Crystal & Space group & System & Functional & Remark & Result \\
\hline
ZnCdSn2O6 & R3 & - & DFT (PBEsol) & - & longitudinal speed of sound in a polycrystal 5.468 km/s; transverse speed of sound in a polycrystal 2.541 km/s; elastic Debye temperature 370.0 K \\
ScSbSe2Te & R3m, #160 & two-dimensional (2D) nanosheet, 1 layer thick & HSEsol & doubtful & ionization potential 6.4 eV \\